r2SCAN+D3(BJ) predicts that CsSrBr₃ (No. 62) (+3% (001) biaxial strain) (remark: doubtful) has a directional harmonic mean hole mass ⟨1/mh*⟩⁻¹ of 3.323 m0.
DFT (LDA) gives demicheleite-(I) (BiSI) (uniaxial strain ∥ [100]: -1.5%) (remark: doubtful) a directional harmonic mean hole mass ⟨1/mh*⟩⁻¹ of 0.651 m0.